Computed values

* B1 AgCl, shear strain of +4.5% between the [001] and [110] directions: MACE-MPA-0 (machine-learned potential) E(ε) − E(0) 0.843 meV per atom, tangential stress 0.271 GPa
* Al₂ScInN₄ (No. 10), under uniaxial strain of +0.8% in the [001] direction: SevenNet-l3i5+D3(BJ) (machine-learned potential) E(ε) − E(0) 0.687 meV per atom, uniaxial stress (tension positive) 2.733 GPa
* Hf₃Ti₂N₅ (No. 166), under uniaxial strain of +2% in the [0001] direction: PET-OMat-S (machine-learned potential) E(ε) − E(0) 4.362 meV per atom, uniaxial stress (tension positive) 6.320 GPa
* SnSiO₄ (No. 65), (001)-plane biaxial strain: +0.75%: rev-vdW-DF2 E(ε) − E(0) 1.356 meV per atom, average of the two in-plane principal stresses (tension taken as positive) 2.787 GPa
* PbZnSSe (No. 156), +1.5% axial strain along [11̄00] at fixed cross-section: MACE-MPA-0+D3(BJ) (machine-learned potential) E(ε) − E(0) 0.875 meV per atom, uniaxial stress (tension positive) 0.731 GPa
* GeSi7 (Pmm2), +1.5% shear strain between [100] and [010]: GFN1-xTB (tight binding) E(ε) − E(0) 0.515 meV per atom, tangential stress 0.493 GPa
* SnSi₂ (No. 44), shear strain of +3.38% between the [010] and [001] directions: GFN1-xTB (tight binding) E(ε) − E(0) 3.330 meV per atom, tangential stress 1.258 GPa
* CrO3 (Ama2), +2% uniaxial strain along [100]: PBE+D3(BJ) E(ε) − E(0) 1.488 meV per atom, uniaxial stress (tension positive) 1.818 GPa
* diopside (CaMgSi2O6) (C2/c), -1.5% uniaxial strain along [010]: PBE E(ε) − E(0) 1.098 meV per atom, uniaxial stress (tension positive) -2.019 GPa
* Ga3NO3 (P63/m), +1% biaxial strain in the (0001) plane: PBEsol E(ε) − E(0) 2.058 meV per atom, average of the two in-plane principal stresses (tension taken as positive) 2.717 GPa
* LaYTa₂O₈ (No. 5), (001)-plane biaxial strain: +0.75%: r2SCAN E(ε) − E(0) 0.954 meV per atom, average of the two in-plane principal stresses (tension taken as positive) 1.486 GPa
* RhSn (No. 198), under uniaxial strain of +0.5% in the [110] direction: r2SCAN E(ε) − E(0) 0.191 meV per atom, uniaxial stress (tension positive) 0.818 GPa